r²SCAN run on α-Mg2C3, at 12 gigapascals finished: volume per atom = 11 Å3/atom